DFT results

[HSE06 + transition-state theory with a kT/h prefactor] an O vacancy near the interface of amorphous HfO2 on amorphous SiO2, 2.0 Å into the amorphous HfO2 from interface 1, total charge +2, reaction: H in the O vacancy + H on a nearby anion → the vacancy + H2 (remark: one path at one site in one model; may include a change elsewhere in the stack; not checked against measurements): log10(k_forward [s⁻¹]), ZPE included, at 125 °C = 1.6, log10(k_forward [s⁻¹]), ZPE included, at 400 °C = 6.5
[ωB97M-V/SMD//B3LYP-D4] breaking of the Si-Si dimer bond of Si(OH)-Si by HF2⁻ in aqueous solution (silicon modeled as a nine-atom Si(100) cage, terminated with H), 3 further explicit waters, etchant at 1 mol/L, associative path (remark: this method missed its lab check; the change with temperature is unreliable): Gibbs free energy barrier at 80 °C (largest rise from the reactants or any preceding minimum) = 61.2 kJ/mol, base-10 logarithm of the per-bond Eyring rate in s⁻¹ at 80 °C and an etchant concentration of 1 mol L⁻¹ = 3.8